Calculated properties

[r2SCAN meta-GGA] LaPd₄Al (Cmmm): mean Bader basin volume (La) = 20.9 Å³, mean Bader basin volume (Pd) = 20.1 Å³, mean Bader basin volume (Al) = 7.9 Å³
[r2SCAN+rVV10] Sc₂BiTe (R3m): mean Bader basin volume (Sc) = 13.1 Å³, mean Bader basin volume (Bi) = 39.9 Å³, mean Bader basin volume (Te) = 39.3 Å³
[r2SCAN+rVV10] C17H12BrFN2O2 (P-1): mean Bader basin volume (C) = 9.8 Å³, mean Bader basin volume (H) = 6.2 Å³, mean Bader basin volume (O) = 17.7 Å³, mean Bader basin volume (N) = 12.2 Å³, mean Bader basin volume (Br) = 36.7 Å³, mean Bader basin volume (F) = 16.6 Å³
[r2SCAN+rVV10] Y₂ZnTe (Cmcm): mean Bader basin volume (Y) = 18.1 Å³, mean Bader basin volume (Zn) = 30.1 Å³, mean Bader basin volume (Te) = 38.7 Å³